DFT results

Formula  Case  Functional  Remark  Result
Ir(cod)Cp adsorbed on Ir(111) precovered with 7.4 O per nm²  1.61 nm² cell, cod: 1,5-cyclooctadiene  rev-vdW-DF2  -  net QTAIM charge on the adsorbate 0.53 e; work-function difference between the surface with and without the adsorbate -1.66 eV; maximum harmonic vibrational wavenumber of the adsorbate 3156 cm-1
AlH adsorbed on Al/Cu-terminated θ-CuAl2 (101) slab  -  rev-vdW-DF2  -  net QTAIM charge on the adsorbate 0.36 e; adsorption-induced work function shift Δφ for a surface area of 1.41 nm² per adsorbate 0.11 eV; maximum harmonic vibrational wavenumber of the adsorbate 1796 cm-1
AlMe2(OiPr) adsorbed on aminated monoclinic HfO2(001), with 3.8 bridging NH2 and 3.8 bridging OH per nm²  coverage 0.95 per nm², intact  r2SCAN+rVV10  the surface is metastable, as it has a lower form  net atoms-in-molecules (Bader) charge on the adsorbate 0.07 e; ΔE_vac on adsorption 0.30 eV
AlH(CH3)2 on Al/Ni-terminated NiAl(110) + 1.2 iPr-amd/nm² precoverage  1.64 nm² cell, iPr-amd: N,N'-diisopropylacetamidinate  rev-vdW-DF2  -  net QTAIM charge on the adsorbate 0.12 e; work-function difference between the surface with and without the adsorbate 0.14 eV; maximum harmonic vibrational wavenumber of the adsorbate 2991 cm-1
Mo(C6H6)2 adsorbed on Ru(0001), with a quarter layer of O in hcp hollows (2×2)  coverage 0.99 per nm², intact  r2SCAN+rVV10  partly dissociated, with a bond stretched by over 18%; at best metastable, as a reacted form is lower in r2SCAN+rVV10; a bond of the surface opens  net atoms-in-molecules (Bader) charge on the adsorbate 0.90 e; ΔΦ_ads -1.60 eV
SiH2Cl on Ni/Si-terminated NiSi(111) with 2.6 preadsorbed PF3 per nm²  1.16 nm² cell  rev-vdW-DF2  -  net QTAIM charge on the adsorbate -0.04 e; work-function difference between the surface with and without the adsorbate -0.07 eV; maximum harmonic vibrational wavenumber of the adsorbate 2181 cm-1
O3 adsorbed on 4H-SiC(000-1), with one H on each top C atom  coverage 1.02 per nm², intact  r2SCAN+rVV10  the gap nearly closes, so it's sensitive to the cell and method  net atoms-in-molecules (Bader) charge on the adsorbate -0.39 e; ΔE_vac on adsorption 1.33 eV; adsorbate magnetic moment, Hirshfeld spin analysis, magnitude 0.39 μ_B
HfCp(NMe2)3 adsorbed on α-cristobalite SiO2(101) with 4.9 F per nm²  coverage 0.61 per nm², intact  r2SCAN+rVV10  -  net atoms-in-molecules (Bader) charge on the adsorbate 0.05 e; ΔE_vac on adsorption -0.13 eV
SiH2Cl2 adsorbed on Si-terminated PtSi(011) (axes b < a < c) precovered with 5.1 F per nm²  1.58 nm² cell  rev-vdW-DF2  -  net QTAIM charge on the adsorbate 0.03 e; work-function difference between the surface with and without the adsorbate -0.08 eV; maximum harmonic vibrational wavenumber of the adsorbate 2222 cm-1
NH2 adsorbed on bare Nb(110)  coverage 0.81 per nm², intact  r2SCAN+rVV10  -  net atoms-in-molecules (Bader) charge on the adsorbate -0.66 e; ΔΦ_ads -0.34 eV; adsorbate magnetic moment, Hirshfeld spin analysis, magnitude 0.00 μ_B
WF6 precursor or reactant on an unpassivated monoclinic WO3(001) surface  coverage 0.92 per nm², intact  r2SCAN+rVV10  -  net atoms-in-molecules (Bader) charge on the adsorbate 0.00 e; ΔE_vac on adsorption -0.54 eV
MoO2Br2 on Si-terminated tetragonal MoSi2(112) with 6.5 preadsorbed Br atoms per nm²  1.24 nm² cell  rev-vdW-DF2  the surface itself rearranges; it may split as it lands; the layer has a lower arrangement that the search missed  net QTAIM charge on the adsorbate -2.46 e; work-function difference between the surface with and without the adsorbate -0.13 eV; maximum harmonic vibrational wavenumber of the adsorbate 653 cm-1
SiH3Cl on Si-terminated tetragonal WSi2(112) with 6.4 preadsorbed Br atoms per nm²  1.24 nm² cell  rev-vdW-DF2  the surface itself rearranges; the layer has a lower arrangement that the search missed  net QTAIM charge on the adsorbate -0.02 e; work-function difference between the surface with and without the adsorbate 0.12 eV; maximum harmonic vibrational wavenumber of the adsorbate 2207 cm-1
atomic H adsorbed on Si-terminated TaSi2(10-12) precovered with 17.7 Ta per nm²  1.53 nm² cell  rev-vdW-DF2  the layer has a lower arrangement that the search missed  net QTAIM charge on the adsorbate -0.56 e; work-function difference between the surface with and without the adsorbate 0.02 eV; maximum harmonic vibrational wavenumber of the adsorbate 1221 cm-1
Zr(NMe2)4 adsorbed on bare TiN(111), ending in Ti  coverage 0.68 per nm², intact  r2SCAN+rVV10  the slab's magnetism is unchecked; the slab's magnetism is probably much exaggerated; at best metastable, as a reacted form is lower in r2SCAN+rVV10; some Bader basins are ill defined  net atoms-in-molecules (Bader) charge on the adsorbate -1.13 e
InMe3 adsorbed on GaN(0001), with three Cl for every four top Ga atoms  coverage 0.95 per nm², intact  r2SCAN+rVV10  partly dissociated, with a bond stretched by over 18%; the slab has an unscreened polarization field; a bond of the surface opens  net atoms-in-molecules (Bader) charge on the adsorbate 0.36 e; ΔE_vac on adsorption -1.10 eV